Simulation summary

At the r2SCAN+rVV10 level, the 121Sb Mössbauer spectrum of monoclinic Sr2PdSb2 (space group C2/m) shows a site-averaged isomer shift δIS (rel. to InSb) of 0.93 mm/s.

At the r2SCAN level, cubic TmNi4Cd (space group F-43m) shows a real dielectric function ε1(633 nm) of -12 and an imaginary part of the dielectric constant at a wavelength of 633 nm of 18.

According to r2SCAN+U, Ca2LaTi2O7 (space group I4/mmm) has a density of states at the Fermi level of 0.083 per eV per atom.

According to r2SCAN, tetragonal Sc3NbPd12 (space group P4/mmm) has a V/N of 16 Å^3/atom.

According to r2SCAN, tetragonal LaFe4Al8 (space group I4/mmm) has a bulk elastic modulus of 107 GPa.

At the r2SCAN+rVV10 level, La4SbTe3 (space group Cmmm) shows a resistivity–mean free path product along the worst axis of 19.1 ×10⁻¹⁶ Ω m².

At the r2SCAN + spin-orbit coupling level, RbKNiH6 (space group P3m1) shows a hole-band spin splitting of 3 meV and a conduction-electron spin splitting of 1 meV.

At the r2SCAN level, tetragonal TaIr2Pd (space group P4/mmm) shows an interband ε2 at 3 eV of 33 and an interband ε2 at 5 eV of 11.

According to r2SCAN, rhombohedral Tm(HCO2)3 (thulium formate) (space group R3m) has a 2p orbital population per O atom (occupied states) of 4.7 and a DOS-weighted average of E − E_VBM over occupied O 2p states of -3.33 eV.

At the r2SCAN+rVV10 level, monoclinic (H3O)2C2O2N8 (space group C2/m) shows a 2p orbital population per N atom (occupied states) of 2.9 and a DOS-weighted average of E − E_VBM over occupied N 2p states of -4.83 eV.

At the r2SCAN level, rhombohedral Rb2U3IrO12 (space group R-3m) shows a V/N of 18 Å^3/atom.

At the r2SCAN level, ScPO4·2H2O (space group P21/c) shows a shortest H–O bond length of 0.97 Å, a shortest P–O bond length of 1.54 Å and a shortest Sc–O bond length of 2.06 Å.

At the r2SCAN shifted to the HSE06 gap level, monoclinic K3GdV2O8 (space group P21/m) shows a direct absorption edge (α = 1 μm⁻¹) of 5.30 eV, a calculated absorption onset relative to the band gap of 0.07 eV, a direct absorption edge (α = 10 μm⁻¹) of 5.42 eV, a direct optical absorption coefficient α at λ = 589 nm of 0.00 per μm and an ideal solar conversion efficiency of a 0.5 micron thick PV cell without phonon-assisted absorption of 0.0 %.

At the r2SCAN level, monoclinic K2Na3AuO4 (space group C2/m) shows a V/N of 17 Å^3/atom.

According to r2SCAN, orthorhombic La2RuZn (space group Amm2) has a lightness (L*) of 79, a CIELAB a* of 1, a b* of -1 and a chroma (C*ab) of 2.

According to r2SCAN, orthorhombic AgCrHfSe4 (space group Imma) has a hole mass along the b-axis of 0.43 m_0, an effective mass of holes in the c direction of 0.64 m_0 and a hole mass along the a-axis of 1.0 m_0.

At the r2SCAN level, Li3Ce2HfS6 (space group C2/m) shows a density of states at the Fermi level with spin-orbit coupling of 0.38 per eV per atom.

At the r2SCAN+rVV10 level, TmSI (space group Pmmn) shows a formation enthalpy of -2.1 eV per atom.

At the r2SCAN+U+rVV10 level, K3TiCl6 (space group P21/c) shows a hole effective mass at 6 degrees from the direction perpendicular to the ab plane of 14 m_0 and a hole mass along the b-axis of 30 m_0.

At the r2SCAN level, cubic TmH2 (thulium dihydride) (space group Fm-3m) shows a real dielectric function ε1(633 nm) of 1.5 and an imaginary part of the dielectric constant at a wavelength of 633 nm of 0.35.

According to r2SCAN, tetragonal La8Al (space group I4/mmm) has a density of states at the Fermi level of 1.27 per eV per atom.

According to r2SCAN, NiPd3Cu4 (space group P4/mmm) has a volume-specific absorption cross-section σ_abs/V of a small sphere in H₂O (400–700 nm) of 19 μm²/μm³ and a volume-specific absorption cross-section σ_abs/V of a small sphere in H₂O (700–1350 nm) of 4.4 μm²/μm³.

According to r2SCAN+U+rVV10, trigonal CsTlNiBr6 (space group P312) has a m* of holes parallel to the (001) plane of 2.5 m_0.

At the r2SCAN level, tetragonal Sr2Pt4GaSi3 (space group P-4m2) shows an interband ε2 at 3 eV of 7.2 and an interband ε2 at 5 eV of 5.4.